Computed values

crystal, space group, case, theory, remark, result
(101) surface of α-cristobalite SiO2 with a single-silanol density of 4.9 nm⁻², -, "etch step (*O)3SiF + CHF3(g) → (*O)2SiF2 + *OCHF2 (CHF3 breaking the Si-O back bond), lateral cell size: 1.63 nm²", transition-state theory on rev-vdW-DF2//r2SCAN+rVV10, r2SCAN+rVV10 missed its lab check on barriers, log10(r/s⁻¹) for barrier crossing per vacant site from the gas at 1 Torr and 25 °C -39.4; log10(r/s⁻¹) for barrier crossing per vacant site from the gas at 1 Torr and 250 °C -21.8; log10(r/s⁻¹) for barrier crossing per vacant site from the gas at 1 Torr and 600 °C -12.2; common logarithm of the rate coefficient in s⁻¹ for crossing the barrier from the adsorbed state at 25 °C -33.5; common logarithm of the rate coefficient in s⁻¹ for crossing the barrier from the adsorbed state at 250 °C -14.0; common logarithm of the rate coefficient in s⁻¹ for crossing the barrier from the adsorbed state at 600 °C -3.6
the gas-phase dissociative ionization e⁻ + PtMe2 → PtMe⁺ + CH3 + 2 e⁻, -, -, CCSD(T)//ωB97X-D3(BJ), not checked against measurements; lacks the spin-orbit correction, thermochemical threshold Eth(0 K) 11.88 eV
SiCl2F2_ads → SiClF2_ads + Cl_ads on silicon-terminated NbSi2(10-12), -, -, harmonic transition-state theory on optB88-vdW//rev-vdW-DF2, the same calculation in rev-vdW-DF2 missed its lab check on barriers, "log10 of the forward rate constant in s⁻¹ at 200 °C 7.4; log10 of the forward rate constant in s⁻¹ at 300 °C 8.2; log10 of the forward rate constant in s⁻¹ at 400 °C 8.8; log10 of the site-normalized backward rate constant in s⁻¹ at unit coverages, 300 °C 0.4; log₁₀ of the surface reaction probability per collision from the gas phase at 300 °C -4.5"
"Co/h-BN (one Co atom, pristine unsupported monolayer)", -, at the transition state for crossing the sheet, r2SCAN+rVV10, -, d⊥ from the sheet mid-plane 0.00 Å; Bader charge of Co 0.37 e; atomic moment of cobalt by Hirshfeld analysis 1.09 μB; total spin magnetic moment 1 μB; closest Co–N distance 1.80 Å; closest Co–B distance 1.82 Å
"Lu-terminated LuSi(010) surface, CrB structure type, atomically flat and clean", -, "(Si) subsurface layer 0.63 Å below the top layer as cut, p(1×1) cell", r2SCAN + Boltzmann transport, this method missed its lab check on pure metals, "diffuse scattering fraction 1 - p (0 for specular scattering) 0.058; surface-scattering contribution to the resistivity–thickness product per surface, thick-film limit, averaged over current directions 2.41 μΩ cm nm; resistivity size-effect coefficient per surface, Δρ × t, thick-film limit, transport along [001] 1.34 μΩ cm nm; resistivity size-effect coefficient per surface, Δρ × t, thick-film limit, transport along [100] 3.49 μΩ cm nm; complement of the specularity parameter, 1 - p, before structural relaxation (0 for specular scattering) 0.053; (ρ_film − ρ0)·t/2 for a thick film with two identical, totally diffuse surfaces 41.29 μΩ cm nm"
CH3C(O)2CHC(CH3)O adsorbed on the Ru (10-11) facet, -, -, r2SCAN+rVV10//rev-vdW-DF2, the same calculation in rev-vdW-DF2 missed its lab check, "ΔEf (vs. CH4(g), H2O(g), H2(g)) 3.57 eV"
thermal atomic layer deposition of Rh on Rh(111) using [RhCl(CO)2]2 and Si2H6, -, "doses: 10 Pa for 2 s then 100 Pa for 10 s, with 5 s purges", a mean-field microkinetic model on optB88-vdW//rev-vdW-DF2 (worse than guessing on published processes), "this model missed its lab check; the model has no sink for the precursor's carbon, so any that stays limits growth; some by-products' volatility is assumed; unlimited, CVD-like growth from an endless supply of gas, with solid Rh2Si favoured", net Rh GPC at 200 °C 31 atoms/nm²
HCOOH adsorbed on the Mo (321) facet, -, -, r2SCAN+rVV10//rev-vdW-DF2, the same calculation in rev-vdW-DF2 missed its lab check on binding energies, harmonic Gibbs free energy of adsorption at 10 Pa and 200 °C -0.77 eV; harmonic Gibbs free energy of adsorption at 10 Pa and 300 °C -0.51 eV; harmonic Gibbs free energy of adsorption at 10 Pa and 400 °C -0.25 eV
formation of [Co(C2H6O2)(H2O)4]²⁺ from [Co(H2O)6]²⁺ and C2H6O2 with release of 2 H2O in aqueous solution, -, "ligand, in any protonation state: ethylene glycol", r2SCAN-D4/SMD//B3LYP-D4 with 12 explicit outer waters, the same calculation in ωB97M-V/SMD missed its lab check; the method's mean absolute error on like measurements is 1.9 log units; a structure keeps a stray imaginary mode, binding constant expressed as log10 K at 25 °C 0.8
amorphous oxide of In and Zn in the atomic ratio 1:3, -, "O atom (neighbours Zn at 1.94 Å (which has 4 O), Zn at 1.96 Å (3 O), In at 2.20 Å (5 O), Zn at 2.21 Å (5 O); 2.81 Å from the defect) at an O vacancy (charge +1; the missing O was bonded to 1 In and 3 Zn; nearest metals Zn at 1.9 Å, Zn at 2.0 Å, Zn at 2.1 Å, In at 2.2 Å and Zn at 3.1 Å)", LAK on r2SCAN geometries, a learned potential made the glass; it may ionize in a larger cell; this form is never the stable one in HSE06, l = 0 component of the spin population in the atom's PAW augmentation sphere 0.005 electrons; spin-up minus spin-down p occupancy of the atom's PAW sphere 0.056 electrons
gas-phase ion-pair formation e⁻ + GaH2(NHMe) → GaH(NHMe)⁺ + H⁻ + e⁻, -, -, r2SCAN-D4//ωB97X-D3(BJ), not checked against measurements, thermochemical threshold Eth(0 K) 9.48 eV
amorphous oxide of In and Zn in the atomic ratio 2:1, -, "O atom (neighbours Zn at 2.03 Å (which has 4 O), In at 2.16 Å (5 O), In at 2.21 Å (5 O), In at 2.47 Å (6 O); 2.4 Å from the defect) at interstitial H (charge -1; as H on metal; nearest metals In at 1.8 Å, In at 1.9 Å, Zn at 2.9 Å, In at 3.0 Å and Zn at 3.4 Å)", HSE06 on r2SCAN geometries, "such values missed their lab check; a learned potential made the glass; usually not the lowest form at this charge; the sign means little, as η is near 1", ¹⁷O quadrupole coupling constant (C_Q) -2.80 MHz; quadrupole asymmetry parameter η 0.94
"Si(100)(2×1) with 0.5 ML OH and 0.5 ML H paired on each dimer, with OH confined to one side of the row", -, "C atom (in C4H8O; bonded to 2 H and 2 C; one of 2 alike) of reacted butanal (inserted into a surface Si-Si bond), 0.85 nm⁻² coverage", HSE06 ΔSCF on r2SCAN+rVV10 geometries, not checked against measurements; other products may be lower, "core-level C 1s binding-energy shift (relative to C bonded to 2 H and 2 C in gaseous butanal, 1.52 and 1.52 Å from its heavy neighbours) -1.40 eV"
"O-O dimer formed by self-trapped holes (peroxide, defect charge +2) in a-In2O3", -, "on atoms within a few Å of an O site at the VBM, initial O–In bond lengths 2.09, 2.15 and 2.25 Å, EF at the CBM, relative to the pristine film", HISS, "a learned potential made the glass; not checked against measurements, and a related check on crystals missed; one site in one model", ΔEf (charge +2) 3.23 eV
amorphous InGaZnO4 of low density (5.53 g/cm³), -, "In atom (neighbours O at 2.08, 2.09, 2.17, 2.18 and 2.23 Å; nearest metal Ga at 2.96 Å; 4.73 Å from the defect) at an O vacancy holding one H (charge 0; as H on metal; the missing O was bonded to 3 In and 1 Ga; nearest metals In at 1.9 Å, Zn at 2.1 Å, In at 2.3 Å, Ga at 3.0 Å and Ga at 3.5 Å)", LAK on r2SCAN geometries, a learned potential made the glass; this form is never the stable one in HSE06, l = 0 component of the spin population in the atom's PAW augmentation sphere 0.004 electrons; spin-up minus spin-down p occupancy of the atom's PAW sphere 0.001 electrons; d-orbital spin population in the atom's PAW sphere 0.000 electrons
"hydroxylated monoclinic ZrO2(-111), with 4.5 bridging OH per nm²", -, "HfCl4 adsorbed on a full inhibitor layer of butanal (bound by butanal + H* → C4H9O*; 3.0 per nm²), 1.33 nm² cell", transition-state theory on r2SCAN+rVV10, not checked against measurements; with estimated vibrations, "Arrhenius parameter Ea of molecular desorption at 250 °C 1.58 eV; log₁₀ of the Arrhenius prefactor for desorption of the intact molecule, in s⁻¹, at 250 °C 18.3; base-10 logarithm of the rate constant for desorption of the intact molecule in s⁻¹ at 150 °C -0.5; base-10 logarithm of the rate constant for desorption of the intact molecule in s⁻¹ at 250 °C 3.1; base-10 logarithm of the rate constant for desorption of the intact molecule in s⁻¹ at 350 °C 5.5"
aqueous Si-N acid hydrolysis of Si(NHSiH3)(NH2)2-NH2 (SiN cluster model) with H3O⁺, -, "explicit solvation by 3 further H2O, 1 mol dm⁻³ etchant, by an associative mechanism", ωB97M-V/SMD//B3LYP-D4, this method missed its lab check; ωB97M-V's Si-N barriers are far below those from measured etch rates, gas-phase electronic energy component of the Gibbs free energy of activation at 25 °C 26.7 kJ mol⁻¹; continuum solvation term of the activation Gibbs energy ΔG‡ at 25 °C 18.2 kJ mol⁻¹; ZPE contribution to ΔG‡ at 25 °C -14.7 kJ mol⁻¹; thermal enthalpy contribution to ΔG‡ at 25 °C 3.8 kJ mol⁻¹; −TΔS contribution to ΔG‡ at 25 °C -9.0 kJ mol⁻¹
amorphous Si3N4 with 4.3 NH2 and 4.3 NH per nm², -, "reaction [C4H10N]H* + Ru(EtCp)2 → [C4H10N]Ru(EtCp)* + EtCpH (Ru(EtCp)2 = bis(ethylcyclopentadienyl)ruthenium) at a full inhibitor layer of butylamine (bound by BuNH2 → C4H11N*; 1.7 per nm²), 1.16 nm² cell", r2SCAN+rVV10, not checked against measurements; its edge-sharing tetrahedra may be unusually reactive; one patch of a glass that a learned potential made; other bonds change too; the slab has a lower form, "ΔE, separated reactants → separated products 0.99 eV"
ZrPd2, I4/mmm, r2SCAN structure, r2SCAN + SOC + Boltzmann transport with a constant mean free path, not checked against measurements; the lattice has imaginary phonons at 295 K in one or more functionals, "orbital magnetoresistance with the field perpendicular to the current (three-axis average, field × mean free path = 100 T nm) 1.0 %; orbital magnetoresistance with the field perpendicular to the current (three-axis average, field × mean free path = 1000 T nm) 34 %; longitudinal Lorentz-force magnetoresistance Δρ/ρ0 (three-axis mean, B × mean free path = 100 T nm) 0.38 %; longitudinal Lorentz-force magnetoresistance Δρ/ρ0 (three-axis mean, B × mean free path = 1000 T nm) 16 %"
a (001) superlattice of rutile TiO2 and GeO2, -, "3 and 3 cation planes in turn, stress-free, space group Amm2, the ideal rutile cell's axes a ≤ b", DFT-PBEsol, not checked against measurements, unit cell parameter a 4.504 Å; b 4.504 Å; lattice parameter c 2.931 Å; V/Z 29.73 Å^3; largest departure of a unit-cell angle from 90° 0.3 deg
amorphous In-Zn oxide (In:Zn = 1:1), -, "O atom (bonded to 3 In at 2.07 to 2.15 Å), defect-free, quenched sample 3", LAK on r2SCAN geometries, such values missed their lab check; a learned potential made the glass, ¹⁷O quadrupole coupling constant (C_Q) 2.37 MHz
the gas-phase reaction MoO2Cl2 + HF → MoO2FCl + HCl, -, -, r2SCAN-D4//PBE0-D3(BJ), not checked against measurements, reaction enthalpy at 298 K -0.7 kJ mol⁻¹
SiH2I⁻ + Br dissociation channel of electron attachment to an isolated SiH2BrI molecule, -, -, CCSD(T)//ωB97X-D3(BJ), not checked against measurements, thermochemical threshold Eth(0 K) 1.64 eV
amorphous TiO2 with 4.1 OH per nm², -, "reaction C4H12NSi* + H2O → C4H13NOSi + H* at a full inhibitor layer of bis(dimethylamino)dimethylsilane (bound by SiMe2(NMe2)2 + H* → SiC4H12N* + C2H7N; 2.0 per nm²), 1.46 nm² cell", r2SCAN+rVV10, one patch of a glass that a learned potential made, dTS(Si–O) of the bond formed in the reaction 2.19 Å; dTS(H–O) of the bond formed in the reaction 0.97 Å; O–H separation at the saddle point for the bond that breaks 2.05 Å; Si–O separation at the saddle point for the bond that breaks 1.76 Å; TS imaginary frequency (lower bound) 134 1/cm